DFT results

## HfSi7 [Fm-3m, no. 225]
rev-vdW-DF2 results
volume per atom: 15.4 Å³ per atom

## NiCu5 [P2/m, no. 10]
HISS results
volume per atom: 11.6 Å³ per atom

## Mg3Cd2ZnTe6 [P3m1, no. 156]
PBEsol results
volume per atom: 32.7 Å³ per atom

## In2PSb [P3m1, no. 156]
PBEsol results
volume per atom: 29.8 Å³ per atom